Computed values

According to ωB97M-V//ωB97X-D3(BJ), the unimolecular decomposition TaCl$_4$(NH$_2$)⁻ → NH$_2$ + TaCl$_4$⁻ in vacuum (remark: not checked against measurements; a ground state's spin is unsure) has a dissociation energy D_0 of 3.97 eV.
According to ωB97M-V//ωB97X-D3(BJ), the gas-phase dissociation HfClBr⁻ → HfBr⁻ + Cl (remark: not checked against measurements) has a dissociation energy D_0 of 6.05 eV.
According to ωB97M-V//ωB97X-D3(BJ), the gas-phase dissociation Cu(OMe)⁻ → Cu + OCH3⁻ (remark: not checked against measurements) has a dissociation energy D_0 of 2.00 eV.
According to ωB97M-V//ωB97X-D3(BJ), the gas-phase dissociation Zn(allyl)Me⁻ → Zn(allyl) + CH3⁻ (remark: not checked against measurements; the ion is at best metastable) has a dissociation energy D_0 of 2.72 eV.
At the ωB97M-V//ωB97X-D3(BJ) level, the gas-phase dissociation TaO(OMe)3⁻ → TaO(OMe)2 + OCH3⁻ (remark: not checked against measurements; the ion is at best metastable) shows a dissociation energy D_0 of 3.21 eV.
At the ωB97M-V//ωB97X-D3(BJ) level, the gas-phase dissociation HMe-amd⁺ → CH3NC(CH3)NH + CH3⁺ (parent molecule: N,N'-dimethylacetamidine) (remark: not checked against measurements) shows a dissociation energy D_0 of 5.26 eV.
According to ωB97M-V//ωB97X-D3(BJ), the gas-phase dissociation GaF3(OMe2)⁺ (in loosely held pieces) → GaF3 + Me2O⁺ (remark: not checked against measurements) has a dissociation energy D_0 of 0.35 eV.
At the ωB97M-V//ωB97X-D3(BJ) level, the gas-phase fragmentation of the rearranged CrOCl$_4$⁺ cation to O⁺ and neutral CrCl$_4$ (remark: not checked against measurements; the double hybrid and the other functionals disagree) shows a dissociation energy D_0 of 6.21 eV.
According to ωB97M-V//ωB97X-D3(BJ), the fragmentation of gaseous NbOBr$_2$⁺ to NbBr$_2$⁺ and a neutral O atom (remark: not checked against measurements) has a dissociation energy D_0 of 6.56 eV.
According to ωB97M-V//ωB97X-D3(BJ), the gas-phase dissociation SeEtCl⁻ → SeCl⁻ + C2H5 (remark: not checked against measurements) has a dissociation energy D_0 of 1.63 eV.
At the ωB97M-V//ωB97X-D3(BJ) level, the gas-phase dissociation Ta(NtBu)(OH)⁺ → Ta(OH) + NtBu⁺ (rearranged) (remark: not checked against measurements) shows a dissociation energy D_0 of 5.25 eV.
According to ωB97M-V//ωB97X-D3(BJ), the gas-phase dissociation Hf(vinyl)Cl3⁻ → Hf(vinyl)Cl2 + Cl⁻ (remark: not checked against measurements) has a dissociation energy D_0 of 2.58 eV.
According to ωB97M-V//ωB97X-D3(BJ), the dissociation of SiF$_2$Cl⁻ into SiF$_2$⁻ and Cl in the gas phase (remark: not checked against measurements) has a dissociation energy D_0 of 5.04 eV.
According to ωB97M-V//ωB97X-D3(BJ), the reaction TaHCl$_3$⁺(g) → TaCl$_3$(g) + H⁺(g) (remark: not checked against measurements; a ground state's spin is unsure; spin-contaminated) has a dissociation energy D_0 of 8.80 eV.
According to ωB97M-V//ωB97X-D3(BJ), the gas-phase dissociation Si(SiMe3)Cl3⁺ → Si(SiMe3)Cl2⁺ + Cl (remark: not checked against measurements) has a dissociation energy D_0 of 2.41 eV.
According to ωB97M-V//ωB97X-D3(BJ), the gas-phase dissociation GeMeCl2⁺ → GeCl2⁺ + CH3 (remark: not checked against measurements) has a dissociation energy D_0 of 3.70 eV.